Calculated properties

* α-cristobalite SiO2(101) with 4.9 single silanols per nm², reaction O-Sn(OMe)3* + H2O → O-Sn(OH)(OMe)2* + MeOH (co-reactant's ligand exchange; following O-H* + Sn(OMe)4 → O-Sn(OMe)3* + MeOH; the grafted Sn is bonded to one O and one OH of the surface), 1.63 nm² cell: r²SCAN+rVV10 saddle-point distance R(H···O) of the bond formed in the reaction 1.23 Å, saddle-point distance R(Sn···O) of the bond formed in the reaction 2.17 Å, TS bond length of the scissile O-H bond 1.23 Å, TS bond length of the scissile Sn-O bond 2.10 Å, lower limit on ν_i of the TS imaginary mode 853 1/cm
* an As vacancy near the interface of Al2O3 on As-terminated In0.5Ga0.5As(001), 3.8 Å into the In0.5Ga0.5As from interface 1, the upper As-terminated (001) face of In0.5Ga0.5As against Al2O3, at a site bonded to 2 Ga + 2 In: DFT-HSE06 (remark: one site in one model; one charge is only metastable; includes a wider rearrangement of the stack; not converged with the cell's size; this method missed its lab check) -1/-2 trap level above the In0.5Ga0.5As valence band edge 0.78 eV, depth of the (-1/-2) level below the In0.5Ga0.5As conduction band minimum -0.26 eV, Fermi level above the amorphous Al2O3 VBM at which charge states -1 and -2 have equal formation energy 4.85 eV, E_CBM(a-Al2O3) − ε(-1/-2) 0.59 eV
* gas-phase formation of Hf(CH3)2I2 and Al(CH3)2I from Hf(CH3)I3 and Al(CH3)3 via ligand exchange: ωB97X-D3(BJ) ΔS_r(T = 298 K, P = 1 bar) 21.7 J/(mol K), ZPE correction to ΔH_rxn -1.6 kJ/mol
* hydrogenated amorphous carbon (a-C:H) with 36% H (modelled as C96H54), reaction C=C + NH3 → C(NH2)-CH of one molecule with one C=C bond, at one 1.34 Å bond picked as typical, with the attacked C bonded to 1 H and 2 C, and the double bond's other C to 3 C at angles of 117° and 126° to the bond, in the product: r²SCAN+rVV10 (remark: the glass is a bond-switching model) Bader atomic charge Q of the attacked carbon centre 0.44 e, q_Bader of the double bond's other C 0.06 e, Bader charge on the N atom of the molecule -1.20 e, atoms-in-molecules (AIM) net charge of the transferred hydrogen -0.02 e
* Si(100)-(2×1), with one F on each dimer atom, etch step (*Ge)2(*GeF)SiF + F2(g) → (*Ge)(*GeF)SiF2 + *GeF (F2 breaking the Si-Ge back bond; Ge in place of three of the site's Si neighbours), 1.18 nm² cell: r²SCAN+rVV10 (remark: its k-points omit Γ, so the gap may be too wide) calculated band gap of the thin slab before the reaction step, including surface states 1.45 eV, calculated band gap E_g of the thin slab after reaction (surface states included, any gas-phase product removed) 1.62 eV
* amorphous InZnO_x (In/Zn = 5/1), In atom (bonded to 6 O; 2.97 Å from the defect) at interstitial H (charge -1; as a hydroxyl; nearest metals Zn at 2.4 Å, In at 2.6 Å, In at 2.9 Å, In at 3.0 Å and In at 3.0 Å): HSE06 on r²SCAN geometries (remark: such values missed their lab check, which had only other elements; a learned potential made the glass; the structure isn't a minimum in HSE06; it may ionize in a larger cell; metals trap two of the electrons, and in HSE06 such forms are almost never as stable as charge +1; includes a lasting rearrangement of the glass) ¹¹⁵In quadrupolar coupling constant C_Q 210 MHz
* monoclinic HfO2 [P21/c], Hf-site Nb paired with Hf-site In, net spin 0 μB at charge 0 and 1 μB at charge -1: HISS (remark: such values missed their lab check) classical (Franck-Condon) emission energy for radiative electron capture at charge 0 1.16 eV, vertical optical ionization energy, electron to the conduction band, initial charge state -1 3.19 eV
* amorphous 1:1:2 indium-gallium-zinc oxide, Zn atom (bonded to 4 O at 1.89 to 2.06 Å), defect-free, quenched sample 8: LAK on r²SCAN geometries (remark: such values missed their lab check; a learned potential made the glass) zinc-67 quadrupolar coupling C_Q 27.0 MHz
* bilayer of BiTeCl (Cl-Bi-Te from the bottom) on BiTeCl (Te-Bi-Cl from the bottom) in AbC CbA stacking, sites lettered from the bottom, anions in capitals: r²SCAN+rVV10 (remark: not checked against measurements) E_tot − E_tot(AbC AcB stacking) 91.65 meV per unit cell, interlayer separation measured between the facing planes of atoms 3.617 Å
* bare MgO(100), ordered monolayer of the phosphonic acid C6H7O3P (R-PO(OH)2 → RPO3H* + H*, R = phenyl, H* on a surface anion), 3.79 molecules per nm², 2 per cell: rev-vdW-DF2 (remark: protons moved, so the layer isn't quite the equation's product; the molecules pull a cation off the surface, and may etch it) number of adsorbate–surface bonds averaged over the molecules 3.5 per molecule, avg. bond length, adsorbate O to substrate Mg 2.10 Å
* CHCHCHCCHCH/Rh(100) adsorption system: RPBE//rev-vdW-DF2 (remark: the same calculation in rev-vdW-DF2 missed its lab check) formation energy referenced to gas-phase CH4 and H2 7.05 eV
* monoclinic InGaZnO4 [P2/m], Zn-site Li paired with Ga-site Al, with its cations ordered, net spin 1 μB at charge 0 and 0 μB at charge -1: HISS (remark: the pair isn't bound at some charges; such values missed their lab check) effective phonon energy ħΩ in charge state 0, along the 0/-1 configuration coordinate 34 meV, ΔE_rel at q = -1, initial geometry q = 0 1.47 eV, Huang-Rhys parameter for charge state -1, from the relaxed geometry of charge state 0 34, effective phonon energy ħΩ in charge state -1, along the 0/-1 configuration coordinate 39 meV, luminescence band width at 0 K for capture of an electron by the defect with charge 0 0.59 eV
* gaseous Ru(acac)2(CO), name: bis(acetylacetonato)(carbonyl)ruthenium: G0W0@ωB97X-D3(BJ)//ωB97X-D3(BJ) (remark: not checked against measurements) electron binding energy of occupied level 7, numbered downward from the highest with degenerate levels taken together 10.7 eV, electron binding energy of occupied level 8, numbered downward from the highest with degenerate levels taken together 11.5 eV, electron binding energy of occupied level 9, numbered downward from the highest with degenerate levels taken together 12.3 eV, electron binding energy of occupied level 10, numbered downward from the highest with degenerate levels taken together 12.7 eV, electron binding energy of occupied level 11, numbered downward from the highest with degenerate levels taken together 13.1 eV, electron binding energy of occupied level 12, numbered downward from the highest with degenerate levels taken together 13.5 eV
* subsurface interstitial O under the Ru/Si-terminated CsCl-type RuSi(110) surface, the most weakly bound atom of an adsorbed layer of 9.6 O atoms/nm² (7 per cell), with the others left on the surface, most stable site up to 2.15 Å deep: rev-vdW-DF2 (remark: the layer reconstructs the surface, and other reconstructions may be lower; a whole plane shifted sideways, so it may depend on the slab's size; metastable, as a structure with another adatom moved lies lower) largest O-induced displacement of a host atom (all O atoms in the cell combined) 1.62 Å, substrate distortion energy E_dist per cell from all oxygen atoms combined 6.05 eV
* the reaction SiH3CH3* → SiH2CH3* + H* on Si-terminated PtSi(011) (axes b < a < c) precovered with 5.1 F per nm², 1.58 nm² cell: RPBE//rev-vdW-DF2 reverse E_a relative to isolated adsorbed products 0.24 eV
* extra Ni atom in porous organosilicate dielectric (SiCOH) with 2 CH3 : 3 Si, mean over cells' lowest sites: DFT-r2SCAN (remark: not checked against measurements; the glass is a bond-switching model) trap level E_t − E_v (+2/+1) 1.03 eV, trap level E_t − E_v (+1/0) 3.42 eV, acceptor ionization energy (0/-1) 5.20 eV
* orthorhombic antipolar Hf0.5Zr0.5O2 (space group No. 61, Pbca) containing yttrium on 6.25% and phosphorus on 6.25% of its cation sites, stress-free, one quasi-random Hf14Zr14Y2P2O64 cell: r²SCAN+rVV10 cell volume normalized per cation site 33.78 Å³
* an O vacancy with added 2 H near the interface of amorphous HfO2 on amorphous SiO2, 0.8 Å into the amorphous SiO2 from interface 1: DFT-HSE06 (remark: one site in one model; the passivant doesn't stay bonded at the defect) net spin moment, q = +4 0.00 μB
* α-MoO3(010) following HCl adsorption on the bare surface to θ = 7.0 nm⁻², 1.29 nm² cell: r²SCAN+rVV10 (remark: a rebuilt layer, which a real surface needn't reach; the slab may be too thin) average Bader charge, before surface modification, on surface Mo atoms that receive 1 added Cl 2.80 e, mean net atomic charge (Bader) after modification, surface Mo with 1 added Cl neighbors 2.73 e, mean d(Mo–O) of intact back bonds, pre-modification, surface Mo receiving 1 added Cl 1.953 Å, avg. Mo-O back bond length, modified surface, intact bonds, surface Mo with 1 added Cl 1.912 Å
* clean (100) surface of copper, C atom (in C2H5Zn; bonded to 3 H and C) of the adsorbed product of the step ZnEt2 → ZnEt* + Et*, coverage 0.99 per nm²: RPBE ΔSCF on r²SCAN+rVV10 geometries (remark: not checked against measurements; the product may have lower forms) C 1s core-level shift vs. C bonded to 3 H and C in gaseous DEZ (adsorbate-free surface work function added) -1.48 eV
* BN, recoiling B atom, hexagonal BN structure, bonded to 3 N, 192-atom cell at 0 K, at r2SCAN+rVV10's lattice, kicked along [1 -0.49 -0.51 -0.02], 31° from pointing at a bonded neighbour, on a line that passes 0.1 Å from the B atom 2.5 Å ahead: r²SCAN molecular dynamics peak displacement of the struck atom (42.8 eV recoil) 2.03 Å, peak displacement of the struck atom (51.4 eV recoil) 2.04 Å, peak displacement of the struck atom (61.6 eV recoil) 2.11 Å, peak displacement of the struck atom (67.5 eV recoil) 2.15 Å, peak displacement of the struck atom (74 eV recoil) 2.20 Å
* substitutional Ga on the Ru site in amorphous Ru80P20, mean over sites: PBEsol on r²SCAN geometries (remark: the same calculation in r2SCAN missed its lab check; a learned potential made the glass; some hops end in hardly any well; sites were chosen for an easy hop of the host's atom) vacancy-hop activation energy relative to Ru self-diffusion (migration barrier difference minus binding energy) -0.88 eV
* hydroxyl-covered α-Al2O3(0001) surface bearing 15.3 bridging OH groups nm⁻², reaction O-H* + Ni(acac)2 → O-Ni(acac)* + Hacac (first ligand exchange), 1.37 nm² cell: r²SCAN+rVV10 (remark: not checked against measurements) energy change on going from the separated reactants to the separated products 0.19 eV, reaction energy ΔE, separated reactants → separated products, at the most favorable site found 0.00 eV, pre-desorption reaction energy, from separated reactants to adsorbed products -1.00 eV, product desorption energy 1.19 eV
* Si vacancy near the interface in a HfO2/SiO2/Si0.75Ge0.25(001) stack, Si0.75Ge0.25 strained to Si, 3.1 Å into the Si0.75Ge0.25 from interface 4, the lower (001) face of Si0.75Ge0.25 against SiO2, at a site bonded to 2 Ge + 2 Si: TASK (remark: one site in one model; a nearby site is lower; a lower state of another sort isn't counted; not converged with the cell's size; the same calculation in HSE06 missed its lab check) effective correlation energy U (negative for negative-U behavior), charge state 0 0.38 eV, effective correlation energy U (negative for negative-U behavior), charge state -1 0.39 eV